DFT results

- amorphous SiO2 with 4.1 OH per nm², (1-ethyl-1,4-cyclohexadiene)(ethylbenzene)ruthenium adsorbed, 1.45 nm² cell: transition-state theory on rev-vdW-DF2//r2SCAN+rVV10 (remark: not checked against measurements; one patch of a glass that a learned potential made; the reference surface relaxed to a lower form; the slab has a lower form) Arrhenius E_des for intact molecular desorption at 250 °C 0.99 eV, log10 of the molecular desorption rate constant in s⁻¹ at 150 °C 6.9, log10 of the molecular desorption rate constant in s⁻¹ at 250 °C 9.2, log10 of the molecular desorption rate constant in s⁻¹ at 350 °C 10.7, log10 of the molecular desorption rate constant in s⁻¹ at 450 °C 11.8